Computed values

| compound | space group | system | method | remark | result |
|---|---|---|---|---|---|
| rhombohedral ScMn2NbO6 | R3 | - | PBE+U | - | largest single-site spin moment (m_max) 4.590 Bohr magnetons |
| tetragonal NdFe9Si4 | I4/mcm | - | PBE | - | a-axis length 7.819 Å; c lattice constant 11.51 Å |
| monoclinic Ag4PdNiSn2 | Pm | - | MACE-MPA-0 (machine-learned potential) | - | isotropic shear modulus μ (Hill approximation) 20.52 GPa; aggregate Young's modulus Y (VRH) 56.87 GPa; isotropic Poisson ratio (VRH) 0.386; polycrystalline longitudinal elastic wave velocity v_l 3.365 km s⁻¹; transverse elastic wave velocity in the polycrystal 1.452 km s⁻¹; θ_D from the mean sound velocity 187.1 K |
| berlinite (AlPO4) | P3121 | - | GLLB-SC | - | electron effective mass 0.55 m_0 |
| orthorhombic ZrTiGe2 | Pmmn | - | RPBE | - | formation energy per atom -0.50 eV atom⁻¹ |
| rhombohedral K4ZnAs2 | R-3m | - | revPBE | - | bulk modulus B 18 GPa |
| orthorhombic SiC | Pmm2 | (010)-plane biaxial strain: +2.4%, cell clamped out of plane | PBE | doubtful | E_strained − E_unstrained 15.41 meV atom⁻¹ |
| trigonal PbGeP2 | P3m1 | (0001) biaxial strain, ε = -1.2% | r²SCAN+D3(BJ) | - | out-of-plane strain normal to (0001) 0.404 % |
| rhombohedral In2Ga3Sb5 | R3m | - | SevenNet-l3i5 (machine-learned potential) | - | bulk modulus B 30 GPa |
| orthorhombic Hf3ZrO8 | Amm2 | - | r2SCAN | doubtful | hole effective mass (harmonic mean over directions) 1.272 m_0 |
| cubic CdZnS2 | F-43m | - | Stillinger-Weber (force field) | - | volume per atom 22.2 A^3/atom |
| rhombohedral InGaSbAs | R3m | - | SevenNet-0 (machine-learned potential) | - | min. optical phonon freq. at Γ (imag. as negative) 50.76 1/cm |
| orthorhombic InVO3 | Pnma | - | PBEsol | - | calculated band gap 0.00 eV |
| MoSSe | P-3m1 | - | PBE+D3(BJ) | - | second-order elastic constant C33 65.72 GPa; second-order elastic constant C44 20.98 GPa; isotropic Poisson ratio (VRH) 0.207 |
| trigonal In3AlN4 | P3m1 | - | GFN1-xTB (tight binding) | - | second-order elastic constant C44 24.55 GPa; isotropic Poisson ratio (VRH) 0.334; estimated Vickers hardness (empirical correlation) 4.532 GPa; polycrystalline longitudinal elastic wave velocity v_l 4.676 km s⁻¹; transverse elastic wave velocity in the polycrystal 2.335 km s⁻¹; θ_D from the mean sound velocity 308.8 K |
| rhombohedral In2GaAlP4 | R3m | - | PBEsol | - | volume per atom 22.8 A^3/atom |